DFT results

In experiments on UAs2 (P4/nmm), the ordered moment is 1.6 μB (tetragonal, for U, neutron diffraction). With PBEsol+SOC, we obtain for uranium diarsenide (UAs2) [P4/nmm] a density of states N(E) averaged over approximately EF ± 0.2 eV of 1.761 states/eV per atom, a maximum spin magnetic moment on a single atom of 0.995 Bohr magnetons and a maximum on-site orbital magnetic moment (absolute value) of 1.480 Bohr magnetons.

Calculations on a (001) film of Ni2AuCu8 (about 11 Å thick (on the ordered crystal's own axes), with Pt for the outermost Cu) with DFT-r2SCAN yield a density of states N(E) averaged over approximately EF ± 0.2 eV of 0.546 states/eV per atom.